We ran PBEsol on HSE06 geometries on the model's 3 C atoms bonded to three Si and one O in the 4H-SiC in a stack of 4H-SiC with SiO$_{2}$ films on its polar faces (remark: atoms' shifts narrowly missed their lab check; one small model of the interface) and found that its mean initial-state C 1s binding-energy shift (relative to the mean line inside the 4H-SiC) is 1.40 eV, its lowest initial-state C 1s binding-energy shift (relative to the mean line inside the 4H-SiC) is 1.34 eV and its highest initial-state C 1s binding-energy shift (relative to the mean line inside the 4H-SiC) is 1.43 eV.
When the (10$\bar{1}$0)-plane 180° domain wall of wz-CuBr ((10-10) inversion domain boundary, IDB* structure, ε$_{xx}$ = ε$_{yy}$ = +3% with z ∥ c) is calculated with r²SCAN+rVV10 (remark: this method missed its lab check), the expansion normal to the domain wall is -5 pm.
We ran ωB97X-D3(BJ) on the gas-phase reaction Al(CH3CH(CH3)O)(CH3)2 + HOSiH2OSiH2OH → Al(OSiH2OSiH2OH)(CH3CH(CH3)O)(CH3) + CH4 (path: direct proton transfer from the second OH; second reactant: a molecular model of a pair of neighbouring silanols; surface modeled: silica) and found that its ΔS$_{TS}$ (298 K, 1 bar, singlet, step 2 of 2, vs. separated reactants) is -215.9 J/(mol K) and its ΔZPE‡ relative to separated reactants (singlet path, step 2 of 2) is 1.7 kJ mol⁻¹.
When dissociative ionization of gaseous Ag(C$_{2}$H$_{4}$) by electron impact yielding Ag⁺ + C$_{2}$H$_{4}$ + 2 e⁻ is calculated with r²SCAN-D4//ωB97X-D3(BJ) (remark: not checked against measurements), the thermochemical onset at 0 K is 7.97 eV.
We ran r²SCAN on the H–O complex (H$_{\mathrm{i}}$–O$_{\mathrm{F}}$) in fluorite calcium fluoride (charge 0, C3v symmetry, atom: the defect's H, with 1 O and 3 Ca as neighbours) and found that its d(H···F) in O–H···F (nearest facing acceptor) is 2.31 angstrom, its R(O···F) to the nearest acceptor faced by the O–H group is 2.69 angstrom and its O–H···F bond angle for the closest acceptor that O–H points towards is 103 degrees.
We ran r²SCAN on an O atom (bonded to 1 Ga and 2 Zn; 3.39 Å from the defect) at an O vacancy holding two H (charge +2; as one H on metal and a hydroxyl; the missing O was bonded to 1 Ga and 3 Zn; nearest metals Zn at 1.8 Å, Zn at 1.9 Å, Zn at 2.7 Å, Ga at 3.1 Å and In at 3.4 Å) in a-InGaZnO$_{4}$ (remark: not checked against measurements; a learned potential made the glass; without the cell's charged background, about 0.2 eV higher per unit of positive charge; with the core hole its sign may differ) and found that its initial-state O 1s binding energy relative to the average for oxygen in the defect-free film is -0.56 eV and its initial-state ΔBE(O 1s) vs. the same atom without the defect is 0.18 eV.
We ran ωB97M-V//r²SCAN+rVV10 on the reaction Hf(MeCp)2Me(OMe) → Hf(MeCp)2(OMe)* + Me* (Hf(MeCp)2Me(OMe) = methoxo(methyl)bis(methylcyclopentadienyl)hafnium) on amorphous Al2O3 with 7.2 OH per nm² (2.22 nm² cell) (remark: not checked against measurements; one patch of a glass that a learned potential made; other bonds change too; the slab has a lower form) and found that its ΔE, separated reactants → adsorbed products is -0.89 eV.
We ran PBE0-D3(BJ)//ωB97X-D3(BJ) on the gas-phase reaction of a free electron with CF$_{3}$CF=CHF to produce the negative ion CF$_{3}$CFCH⁻ and one F atom (parent molecule: (Z)-1,2,3,3,3-pentafluoropropene) (remark: not checked against measurements) and found that its thermochemical onset at 0 K is 3.04 eV.
When a surface W atom (bonded to 10 W, and to Cl of the adsorbate; level with the adsorbate-free surface's top heavy atom; one of 8 alike) beside reacted Si(nPr)Cl3 (split into C3H7Si (on W) and 3 × Cl (on W)) on bare W(110) (coverage 0.88 per nm²) is calculated with r²SCAN ΔSCF on r²SCAN+rVV10 geometries (remark: its lab check passed, but had no case like this; other products may be lower), the W 4f7/2 BE (vs. E$_{F}$, one-point calibration to experiment) is 31.23 eV, the W 4f7/2 BE shift from the substrate signal is -0.16 eV, the initial-state contribution to the W 4f7/2 core-level shift relative to the substrate peak is 0.01 eV and the relaxation contribution to the W 4f7/2 chemical shift with respect to the substrate peak is -0.17 eV.
We ran HSE06 + Boltzmann transport with a constant mean free path on lanthanum bismuthide (LaBi) (Fm$\bar{3}$m) (geometry optimized at the r²SCAN level) (remark: the same calculation in r2SCAN missed its lab check; without dispersion, so weakly bound layers or chains may lie too far apart; its Fermi surface is small, so slight doping could change this greatly; the mean Hall coefficient's sign depends on the scattering that is assumed) and found that its ordinary Hall coefficient for ω$_{cτ}$ ≪ 1 at 295 K (R$_{H}$ < 0 for electrons) is -38.2 ×10⁻¹⁰ m³/C.
When the reaction SiCl2(g) + H* → SiHCl2* (insertion in a surface bond) at a surface Si atom on Si(001)-2x1:H containing one C atom in the subsurface position right below the reaction site (2.36 nm² simulation cell) is calculated with ωB97M-V//r²SCAN+rVV10 (remark: not checked against measurements), the energy barrier measured from the adsorbed state is 0.58 eV, the transition-state energy relative to the separated reactants is 0.12 eV, the reverse activation energy is 1.85 eV and the energetic span of the reaction path (largest rise from any state to a later one) is 0.58 eV.
When HCOOH adsorbed on a free sheet of graphene (coverage 0.77 per nm², intact) is calculated with r²SCAN+rVV10, the E$_{def}$,surf is 0.00 eV, the deformation energy of the adsorbate is 0.00 eV, the interaction energy of the deformed adsorbate and surface is -0.25 eV, the dispersion component of the adsorption energy from the nonlocal correlation functional is -0.13 eV, the ΔZPE of adsorption is 0.01 eV and the maximum harmonic frequency of the adsorbate is 3616 1/cm.